When an Ir_i center in alpha-aluminum oxide (charge +2, spin 1/2, about Ci symmetry, nucleus: Ir with 6 O at 2.03 to 2.22 Å and 2 Al at 2.29 Å, part of the defect and with the most spin) is calculated with HSE06 (remark: transition-metal guests' couplings missed their lab check; the orbital term is left out, and may be large; the isotropic part lacks core polarization; in a test radical the isotropic part was over 25% off the all-electron value), the anisotropic ¹⁹³Ir hyperfine constant b (A∥ = a + 2b) is 18.1 MHz.